Q: What does HSE06 ΔSCF on r2SCAN+rVV10 geometries give for an Al atom (in C2H6Al; bonded to 2 C, and to 2 O of the surface) of the adsorbed product of the step O-H* + AlMe3 → O-AlMe2* + CH4 on amorphous Al$_{2}$O$_{3}$ with 7.2 OH groups/nm² (coverage 0.90 per nm²) (remark: not checked against measurements; one small patch, and a learned potential made the glass; the surface is metastable, as it has a lower form; the product may have lower forms)?
A: The aluminum 2p3/2 core-electron binding energy shift (ΔCEBE) from Al bonded to 3 C in an isolated Al(CH₃)₃ molecule is -0.75 eV.

Task: estimate the PBEsol ΔSCF on r2SCAN+rVV10 geometries result for a surface Al atom (bonded to 3 N, and to Cl of the adsorbate; 1.7 Å below the adsorbate-free surface's top heavy atom; one of 2 alike) beside intact adsorbed AlCl3 on AlN(0001) surface with three F atoms per four surface Al atoms (coverage 1.00 per nm²) (remark: its lab check passed, but had no case like this; the slab has an unscreened polarization field; partly dissociated, with a bond stretched by over 18%; the slab's own field lowers the top's lines by roughly 0.55 eV against the substrate's; at best metastable, as a reacted form is lower; a bond of the surface opens).
Answer: binding energy offset of the aluminum 2p3/2 photoemission peak from the substrate's own peak 0.14 eV